crystal & system & method & remark & initial-state O 1s core-level binding energy shift relative to the O average in the defect-free film [eV] & initial-state ΔBE(O 1s) vs. the same atom without the defect [eV] \\
\hline
amorphous In-Ga-Zn-O (In:Ga:Zn = 4:1:1) & O atom (bonded to 2 In and 1 Zn; 3.60 Å from the defect) at interstitial H (charge -1; as H on metal; nearest metals Zn at 1.6 Å, In at 1.9 Å, Ga at 2.8 Å, In at 2.9 Å and Ga at 3.0 Å) & r2SCAN & not checked against measurements; a learned potential made the glass; usually not the lowest form at this charge; includes a lasting rearrangement of the glass; without the cell's charged background, about 0.2 eV higher per unit of positive charge; with the core hole its sign may differ & -0.08 & 0.23 \\